According to r2SCAN with HSE06 band edges, a Co_Mg center in Mg2Zn3SeS4 (space group I-4m2) (Δμ at the growth limit of lowest defect ΔHf) (remark: further charges may be stable) has a formation energy with Fermi level in mid gap of 0.07 eV. At the HSE level, the H_i-Sb_Sn associate in rutile SnO2 (space group P4_2/mnm) shows a binding energy (positive if they attract) (Fermi level at the valence band's top) of -0.36 eV, a binding energy (positive if they attract) (Fermi level at mid-gap) of -0.36 eV, a binding energy (positive if they attract) (Fermi level at the conduction band's bottom) of -0.36 eV and a binding energy (positive if they attract) (between neutral defects) of -0.36 eV. At the r2SCAN with HSE06 band edges level, a V_Ho center in HoAl3(BO3)4 (space group R32) shows an emission width at 300 K (electron capture at charge -2) of 0.90 eV. At the r2SCAN+rVV10 level, electron self-trapping in CuAsO4 (space group C2/m) shows a trapping energy of 0.22 eV, a level below conduction band of 0.49 eV and a distortion energy of 0.27 eV. At the r2SCAN+U level, the (10-10) face of paraelectric hexagonal YMnO3 (outermost layer MnO2, subsurface Y2O2) shows a filled surface states above valence top of 0.28 eV, an empty surface states below conduction bottom of 0.10 eV and a tensile surface stress averaged over directions of 0.7 N/m. At the r²SCAN level, the (10-1) surface of Mg5CrS6 (space group C2/m) (ending in S over Mg5CrS4) shows a surface energy of 0.47 J/m². At the HSE level, interstitial Cu in Rb3PdH5 (space group P4/mbm) (remark: further charges may be stable) shows a transition level above valence band (+3/+1) of 0.50 eV, a transition level below conduction band (+3/+1) of 3.30 eV, a transition level above valence band (+1/0) of 3.00 eV, a transition level below conduction band (+1/0) of 0.80 eV, a transition level above valence band (0/-1) of 3.43 eV and a transition level below conduction band (0/-1) of 0.37 eV. According to r2SCAN with HSE06 band edges, O vacancy in delafossite AgAlO2 (space group R-3m) (in equilibrium with the phases into which the crystal would decompose) (remark: further charges may be stable) has a formation energy with Fermi level at valence band top (charge +2) of 1.31 eV, a formation energy with Fermi level at valence band top (charge +1) of 2.40 eV and a formation energy with Fermi level at valence band top (charge 0) of 4.03 eV. According to r2SCAN with HSE06 band edges, Co on Sn's site in MgSnN2 (space group I-42d) (in equilibrium with the phases into which the crystal would decompose) has a formation energy with Fermi level in mid gap of 2.27 eV. At the r2SCAN with HSE06 band edges level, a Ta_Si center in zircon-type HfSiO4 (remark: further charges may be stable) shows a transition level above valence band (+1/0) of 5.18 eV, a transition level below conduction band (+1/0) of 2.06 eV, a transition level above valence band (0/-2) of 6.25 eV, a transition level below conduction band (0/-2) of 1.00 eV, a transition level above valence band (-2/-3) of 6.75 eV and a transition level below conduction band (-2/-3) of 0.50 eV. At the r²SCAN level, the (10-11) face of Y5Sn3 (space group P6_3/mcm) (outermost layer Y, subsurface Sn) shows a tensile surface stress averaged over directions of 0.7 N/m. At the DD-RSH-CAM level, Pb on Tl's site in Rb3Tl2I5 (space group C2/m) shows a transition level above valence band (-2/-3) of 4.76 eV and a transition level below conduction band (-2/-3) of 0.04 eV. According to r²SCAN, migration of the calcium interstitial in zinc-blende BN (charge state +2) (remark: In r2SCAN a form with the displaced host atom further from the guest, or the host further rearranged, lies up to 0.3 eV below the lowest compact form; this method missed its lab check) has a migration barrier (in all three dimensions) of 2.24 eV. At the r2SCAN with HSE06 band edges level, a S_Zn center in Zn4P6N12S (space group I-43m) shows an emission width at 300 K (hole capture at charge -2) of 0.48 eV. At the HSE level, a V_Sr center in double perovskite Sr2CaWO6 (space group P2_1/c) shows a transition level above valence band (+2/+1) of 0.88 eV and a transition level below conduction band (+2/+1) of 3.75 eV. According to r²SCAN, the (001) face of Pr3Ag4Sn4 (space group Immm) (outermost layer half a plane of Pr, subsurface 2 Ag and, on the other side, outermost layer half a plane of Pr, subsurface PrSn2) has a mean surface energy of 1.10 J/m² and a mean tensile surface stress averaged over directions of 0.4 N/m. According to HSE, a V_Be center in MgBeSn2P4 (space group I-4) has a transition level above valence band (+2/+1) of 0.45 eV, a transition level below conduction band (+2/+1) of 1.43 eV, a transition level above valence band (+1/0) of 0.69 eV, a transition level below conduction band (+1/0) of 1.18 eV, a transition level above valence band (0/-2) of 1.08 eV and a transition level below conduction band (0/-2) of 0.79 eV. According to r2SCAN+U, the (11-2) face of double perovskite Ca2CoTeO6 (outermost layer 0.5 O (out of 2 O), subsurface half a plane of CoTe, 1.5 O (out of 2 O) and O, from the bulk band edges) has an ionization energy of 5.67 eV. At the r²SCAN level, the (001) face of Li2CuO2 (space group C2/m) (outermost layer Li, subsurface O, from the bulk band edges) shows an ionization energy of 3.10 eV. At the r2SCAN+rVV10 level, the (110) face of chalcopyrite ZnGeSb2 (outermost layer ZnGeSb2, subsurface ZnGeSb2, from the bulk band edges) shows an electron affinity of 4.39 eV. At the r²SCAN level, a neutral V_Co center in Mn7Co (space group Im-3m) (Co-rich) shows a formation energy of 1.38 eV. According to r²SCAN, the (110) face of Ru2PdGa3 (space group Cmmm) (outermost layer half a plane of Pd, subsurface Ga) has an outer atoms move out from slab middle (Pd) of -0.08 Å. According to r2SCAN+rVV10, BaSrIrCu (space group R3m) has a formation energy of -0.15 eV per atom. At the r²SCAN level, the (10-11) face of Y2NS (space group R-3m) (outermost layer half a plane of N, subsurface Y) shows an outer atoms move out from slab middle (N) of -0.51 Å.